With r2SCAN meta-GGA, we obtain for intermetallic Y3MgAu3In2 (No. 38) a free-carrier plasma energy without interband screening of 3.61 eV, a lowest of the three principal unscreened plasma energies of 2.34 eV, a lowest bulk plasmon energy of 11.28 eV, a negative of the ratio of the real to the imaginary part of the permittivity at 633 nm of 0.22, a solar absorptance αs (opaque) of 42 % and a visible light transmittance of a 10 nm film of 25 %. With r2SCAN meta-GGA, we obtain for intermetallic Ba2RhAgGa (No. 129) a free-carrier plasma energy without interband screening of 2.33 eV, a lowest of the three principal unscreened plasma energies of 1.73 eV, a lowest bulk plasmon energy of 8.81 eV, a negative of the ratio of the real to the imaginary part of the permittivity at 633 nm of 0.30, a solar absorptance αs (opaque) of 48 % and a visible light transmittance of a 10 nm film of 46 %. With r2SCAN meta-GGA, we obtain for TbAuIn (P-62m) a free-carrier plasma energy without interband screening of 3.34 eV, a lowest of the three principal unscreened plasma energies of 1.69 eV, a lowest bulk plasmon energy of 12.54 eV, a solar absorptance αs (opaque) of 42 %, a visible light transmittance of a 10 nm film of 23 % and a width of the hyperbolic frequency range of 0.32 eV. Calculations on intermetallic Pd5ZnAl2 (No. 55) with r2SCAN meta-GGA yield a free-carrier plasma energy without interband screening of 3.92 eV, a lowest of the three principal unscreened plasma energies of 3.52 eV, a lowest bulk plasmon energy of 15.15 eV, a negative of the ratio of the real to the imaginary part of the permittivity at 633 nm of 0.52, a solar absorptance αs (opaque) of 36 % and a visible light transmittance of a 10 nm film of 24 %. Calculations on Sc4Pt2Zn3 (P-3m1) with r2SCAN meta-GGA yield a free-carrier plasma energy without interband screening of 2.89 eV, a lowest of the three principal unscreened plasma energies of 2.49 eV, a lowest bulk plasmon energy of 13.05 eV, a negative of the ratio of the real to the imaginary part of the permittivity at 633 nm of 0.61, a solar absorptance αs (opaque) of 41 % and a visible light transmittance of a 10 nm film of 37 %. With r²SCAN+rVV10, we obtain for Sr3Pd2As3 (Cmcm) a free-carrier plasma energy without interband screening of 2.24 eV, a lowest of the three principal unscreened plasma energies of 1.05 eV, a lowest bulk plasmon energy of 13.42 eV, a solar absorptance αs (opaque) of 61 %, a visible light transmittance of a 10 nm film of 33 % and a width of the hyperbolic frequency range of 0.73 eV. With r2SCAN meta-GGA, we obtain for the calcium rhodium boride Ca2Rh6B (No. 225) a free-carrier plasma energy without interband screening of 5.08 eV, a lowest bulk plasmon energy of 10.78 eV, a negative of the ratio of the real to the imaginary part of the permittivity at 633 nm of 0.93, a solar absorptance αs (opaque) of 29 %, a visible light transmittance of a 10 nm film of 26 % and an absorptive part ε2 of the interband dielectric function averaged from 800 to 2500 nm of 55. With r2SCAN meta-GGA, we obtain for La3Ru3Al (Cmcm) a free-carrier plasma energy without interband screening of 3.08 eV, a lowest of the three principal unscreened plasma energies of 2.34 eV, a lowest bulk plasmon energy of 11.84 eV, a solar absorptance αs (opaque) of 40 %, a visible light transmittance of a 10 nm film of 17 % and a width of the hyperbolic frequency range of 0.00 eV. Calculations on SrMgZn2Ge2 (P-3m1) with r2SCAN meta-GGA yield a free-carrier plasma energy without interband screening of 1.81 eV, a lowest of the three principal unscreened plasma energies of 1.08 eV, a lowest bulk plasmon energy of 12.90 eV, a solar absorptance αs (opaque) of 49 %, a visible light transmittance of a 10 nm film of 15 % and a width of the hyperbolic frequency range of 0.00 eV. Calculations on intermetallic Ba2SrAg3 (No. 123) with r2SCAN meta-GGA yield a free-carrier plasma energy without interband screening of 4.17 eV, a lowest of the three principal unscreened plasma energies of 3.94 eV, a lowest bulk plasmon energy of 6.78 eV, a solar absorptance αs (opaque) of 47 %, a visible light transmittance of a 10 nm film of 40 % and a width of the hyperbolic frequency range of 0.00 eV. Calculations on Mg4AgAl (I422) with r2SCAN meta-GGA yield a free-carrier plasma energy without interband screening of 6.34 eV, a lowest of the three principal unscreened plasma energies of 6.07 eV, a lowest bulk plasmon energy of 11.06 eV, a negative of the ratio of the real to the imaginary part of the permittivity at 633 nm of 1.5, a solar absorptance αs (opaque) of 18 % and a visible light transmittance of a 10 nm film of 21 %. Calculations on Pd3PtGe2 (Ibam) with r2SCAN meta-GGA yield a free-carrier plasma energy without interband screening of 2.87 eV, a lowest of the three principal unscreened plasma energies of 2.40 eV, a lowest bulk plasmon energy of 16.13 eV, a negative of the ratio of the real to the imaginary part of the permittivity at 633 nm of 0.27, a solar absorptance αs (opaque) of 43 % and a visible light transmittance of a 10 nm film of 25 %.